{"compound": "orthorhombic Zr-Ni-Zn compound ZrNi5Zn7", "space_group": "Imm2", "method": "r2SCAN meta-GGA", "bulk modulus [GPa]": 138}
{"compound": "SrHfSb2", "space_group": "R-3m", "method": "r2SCAN+rVV10", "bulk modulus [GPa]": 59}
{"compound": "pyrochlore Mn2Lu2O7", "method": "r2SCAN meta-GGA", "bulk modulus [GPa]": 221}
{"compound": "triclinic Al9Mg4KSi9O36", "space_group": "P1", "method": "r2SCAN meta-GGA", "bulk modulus [GPa]": 132}
{"compound": "tetragonal Cu-Ag compound Cu8Ag", "space_group": "I4/mmm", "method": "r2SCAN meta-GGA", "bulk modulus [GPa]": 154}
{"compound": "orthorhombic Cu2LiPSe4", "space_group": "Pmn2_1", "method": "r2SCAN+rVV10", "bulk modulus [GPa]": 55}
{"compound": "TaNi2Ru", "space_group": "Cmcm", "method": "r2SCAN meta-GGA", "bulk modulus [GPa]": 257}
{"compound": "orthorhombic titanium copper nitride Ti4CuN2", "space_group": "Cmcm", "method": "r2SCAN meta-GGA", "bulk modulus [GPa]": 205}
{"compound": "orthorhombic barium tantalum oxide Ba2Ta2O7", "space_group": "Imma", "method": "r2SCAN meta-GGA", "bulk modulus [GPa]": 156}
{"compound": "monoclinic rubidium lead selenide Rb2Pb2Se3", "space_group": "C2/c", "method": "r2SCAN meta-GGA", "bulk modulus [GPa]": 21}
{"compound": "rhombohedral chromium molybdenum oxide CrMo31O48", "space_group": "R3", "method": "r2SCAN+U", "bulk modulus [GPa]": 197}
{"compound": "Hf8Ti2FeSb5", "space_group": "I422", "method": "r2SCAN meta-GGA", "bulk modulus [GPa]": 129}
{"compound": "Y5Nb2O12", "space_group": "C2/m", "method": "r2SCAN+rVV10", "bulk modulus [GPa]": 165}
{"compound": "rhombohedral manganese molybdenum selenide Mn3MoSe6", "space_group": "R-3", "method": "r2SCAN meta-GGA", "bulk modulus [GPa]": 53}
{"compound": "NaSCN", "space_group": "Pnma", "method": "r2SCAN+rVV10", "bulk modulus [GPa]": 19}
{"compound": "Ti2AuBe2", "space_group": "P4/mbm", "method": "DFT (PBEsol)", "bulk modulus [GPa]": 152}